Computed values

* HfO2 [Pca21], Mg on Hf's site next to Sc on Hf's site, in its lowest form at each charge: r2SCAN meta-GGA (remark: the pair may not be bound; not checked against measurements) lowest principal value of the force dipole tensor at defect charge q = -3, Fermi level at the top of the valence band (positive when it dilates the crystal) 0.4 eV, P2 (principal elastic dipole components ordered P1 ≤ P2 ≤ P3, positive = expansive), q = -3, EF = E_VBM 8.4 eV, highest principal component of the elastic dipole tensor, P_max (charge state -3, Fermi level at the valence band maximum, positive for expansion of the host) 10.1 eV